Computed values

formula  symmetry  system  method  remark  result  lab value
V2CuSi  P4/mmm, no. 123  -  AM05  doubtful  mean Fermi velocity 3.707 10⁵ m/s  -
AgPb2Br5  C2/c  at 1.5 GPa  r2SCAN  -  calculated smallest direct gap 2.332 eV  -
SiNH6F  R3m, no. 160  -  PET-OMAD-S+D3(BJ) (machine-learned potential)  -  lowest optical phonon at the zone centre (negative if imaginary) -274.6 cm⁻¹  -
Ga2O3  Pnma  -  r2SCAN+D3(BJ)-ATM  -  calculated smallest direct gap 2.359 eV  Ga2O3 (β, C2/m): smallest direct gap 4.9 eV (ARPES)
GaAl5N3As3  P3m1  -  PET-OMat-S (machine-learned potential)  -  lowest optical phonon at the zone centre (negative if imaginary) 48.49 cm⁻¹  -
ε-Fe2N-type divanadium carbide  -  -  PBEsol+DMFT  -  calculated band gap 0.00 eV  VC0.5 (alloy, orthorhombic, Pbcn): band gap 0 eV (a metal, no gap)
Rb2PtSe2  Immm, no. 71  constrained to the Rb2PtS2 lattice  PBEsol  -  calculated smallest direct gap 1.709 eV  -
Mg5STe4  I-4, no. 82  -  HSE06  -  lowest optical phonon at the zone centre (negative if imaginary) 65.44 cm⁻¹  -
Mn2CoGe  F-43m, no. 216  uniaxial strain ∥ [001]: -0.75%  PBEsol  doubtful; without LO-TO splitting  top optical phonon 269 cm-1  -
Na2Li2BaP2  R-3m, no. 166  -  PBEsol  without LO-TO splitting  top optical phonon 356 cm-1  -
Mg2Cd3Se5  R-3m, no. 166  sheared by +5.4% between the [1-100] and [11-20] axes  PET-OMAD-S (machine-learned potential)  -  lowest optical phonon at the zone centre (negative if imaginary) 38.79 cm⁻¹  -
SrCr2F6  P-31m, no. 162  -  r2SCAN+rVV10  -  largest spin moment on one atom 3.442 μB  -
Ni2SnO4  Fd-3m  -  r2SCAN+rVV10  not the ground state  calculated band gap 0.61 eV  -
RbNaTiO3  Cmcm  -  PBEsol  -  volume 14.8 Å³/atom  -
RhNiCu2  Fm-3m, no. 225  constrained to the RhNiZn2 lattice  LDA (VWN)  -  density of states within about 0.2 eV of the Fermi level 1.498 states/eV per atom; mean Fermi velocity 1.666 10⁵ m/s; spin polarisation near the Fermi level -62.20 %; largest spin moment on one atom 0.596 μB  -
In4Al2As3Bi3  P3m1, no. 156  constrained to the In4Al2As3Sb3 lattice  PBEsol  -  calculated band gap 0.00 eV  -